Computed values

According to r2SCAN+U, a statistically disordered mixed crystal of GdTi₀.₆₂₅Al₀.₃₇₅O₃ (Pnma, orthorhombic) has an average Ti–O bond length of 2.04 Å and an average Al–O bond length of 1.94 Å.
According to HSE06, the (10-11) facet of SnGeTe₂ (R-3m, rhombohedral) (top layer half a plane of Sn, then Te, from the bulk band edges) has an electron affinity of 3.82 eV.
According to r2SCAN, Be migration by the vacancy mechanism in Ga2O3 (C2/m) (β-phase, on Ga's site, paired with a vacancy of Ga, charge -4) (remark: The guest and the vacancy have formal charges of one sign, so they may repel, and be kept together only by the definition) has a migration barrier height along [0 0 1] of 1.70 eV, a highest transition-state energy among solute hops of 1.65 eV and a three-dimensional diffusion barrier (upper limit) of 2.11 eV.
According to r2SCAN with HSE06 band edges, a europium dopant on a lithium site in Li₄GeO₄ (Cmcm, orthorhombic) (Wyckoff site 8g, x = 0.15, y = 0.27, z = 0.25) has a FWHM at room temperature of the luminescence from electron capture by a centre of charge +2 of 0.66 eV.
According to r2SCAN+U, a statistically disordered mixed crystal of BaCr₀.₅Co₀.₅P₂O₇ (P-1, triclinic) has a V/N of 13.2 Å³ per atom.
At the r2SCAN level, the (0 0 1) facet of BaSrSi (Pnma, orthorhombic) (top layer Ba, then Si) shows a specific surface energy of 0.53 J/m2.
At the DD-RSH-CAM level, an arsenic dopant on a silicon site in moganite (SiO₂) (C2/c, monoclinic) (8f lattice site located at 0.17, 0.25, 0.15) shows an E(+/0) - E_VBM of 6.84 eV, an E_CBM - E(+/0) of 4.04 eV, an E(0/-) - E_VBM of 6.84 eV and an E_CBM - E(0/-) of 4.04 eV.
At the r2SCAN+rVV10 level, the (1 0 0) facet of BiInS (C2/m, monoclinic) (top layer S, then Bi) shows a specific surface energy of 0.18 J/m2.
At the r2SCAN with HSE06 band edges level, Li on Cd's site in AgCuCdSiS4 (I-4) (in the growth that favours it most) shows a formation energy with the Fermi level at midgap of 0.04 eV.
At the r2SCAN level, a neutral lanthanum vacancy defect in La₅Si₃ (I4/mcm, tetragonal) (Wyckoff position 4c at (0, 0, 0), La-rich limit) shows a ΔE_f of 0.78 eV.
According to r2SCAN+rVV10 with HSE06 band edges, S on Te's site in Sn2TeS3 (C2/m) (in the growth that favours it most) (remark: Its formation energy is below zero at every Fermi level, so either the crystal takes up this defect in bulk, or a competing phase that would limit it isn't listed) has a formation energy with the Fermi level at midgap of -0.21 eV.
At the HSE06 level, an aluminum dopant on a gallium site next to a nitrogen dopant on an oxygen site in InGaZnO₄ (P2/m, monoclinic) (ordered alloy structure) (remark: Al_Ga–N_O(+4) has rearranged away from the named sites; Al_Ga–N_O(+4) may not be converged) shows a defect magnetic moment μ in the q = +4 state of 1 μB.
At the r2SCAN level, a magnesium dopant on a hafnium site next to a silicon dopant on a hafnium site in HfO₂ (Pca2₁, orthorhombic) shows a metastable E(-/2-) - E_VBM of 0.66 eV.
At the r2SCAN+rVV10 level, GeAsP (P21) shows a theoretical monolayer bandgap E_g of 1.99 eV and a theoretical minimum direct band gap of the monolayer of 2.30 eV.
According to PBE0, a calcium dopant on an aluminum site next to a zinc dopant on an aluminum site in α-Al₂O₃ (R-3c, rhombohedral) (remark: the host may rearrange around Ca_Al–Zn_Al(+2)) has an E_bind (Ca_Al⁺ + Zn_Al⁺ ⇌ (Ca_Al–Zn_Al)²⁺, > 0 is attractive) of 0.77 eV.
At the r2SCAN+rVV10 with HSE06 band edges level, a magnesium dopant on a gallium site in defect chalcopyrite ZnGa₂Te₄ (2c site at fractional coordinates (0, 0.5, 0.25), growth optimized for forming this defect) shows an E_f(q = 0, E_F = E_VBM) of 1.08 eV and an E_f(q = -1, E_F = E_VBM) of 1.13 eV.
At the HSE06 level, Ta vacancy in Ba3CdTa2O9 (P-3m1) (remark: further charges may be stable) shows an E(+/0) - E_VBM of 1.09 eV, an E_CBM - E(+/0) of 4.00 eV, an E(0/-) - E_VBM of 1.61 eV, an E_CBM - E(0/-) of 3.48 eV, an E(-/5-) - E_VBM of 2.52 eV and an E_CBM - E(-/5-) of 2.58 eV.
According to HSE06, the (0001) surface of GaGeTe (R-3m) (ending in Te over Ga, from the bulk band edges) has an electron affinity of 3.80 eV.
At the r2SCAN level, a neutral iridium vacancy defect in Y₅Ir₂ (C2/c, monoclinic) (Ir-rich chemical potentials) shows a ΔE_f of 2.97 eV.
At the r2SCAN with HSE06 band edges level, a terbium dopant on a strontium site in SrGa₂O₄ (P2₁/c, monoclinic) (Wyckoff 4e, x = 0.46, y = 0.74, z = 0.15) (remark: 4f levels left out) shows an E(+/0) - E_VBM of 4.88 eV and an E_CBM - E(+/0) of 0.05 eV.
At the r2SCAN level, the (0 0 1) facet of Y₂Ni₂Au (Cmmm, orthorhombic) (top layer half a plane of Y, then Ni₂Au) shows a specific surface energy of 1.52 J/m2.
According to r2SCAN+rVV10, RhVSe4 (Cm) has a heat of formation of -0.68 eV per atom.
According to r2SCAN+rVV10, a statistically disordered mixed crystal of Cu₂ZnSi₀.₃₃₃Ge₀.₆₆₇Te₄ (I-42m, tetragonal) has a V/N of 26.6 Å³ per atom.
According to r2SCAN, the (10-10) surface of Yb2Sn (P63/mmc) (ending in half a plane of Yb over YbSn) has a WF of 3.12 eV.